DFT results

When the BaCu2P2 (100) surface (P4/nmm) (8.5 Å thick) is calculated with hybrid DFT (HSE06), the N(E) within ~0.2 eV of EF is 0.290 states/eV per atom.